According to RPBE, Al_Sc substitution at the Σ5 (210)[001] STGB in Cu3Au-type Al3Sc (0.89 solute atoms/nm²) (remark: not checked against measurements) has a segregation energy relative to the equivalent site in bulk Al3Sc (negative if bound), most stable site of -0.34 eV.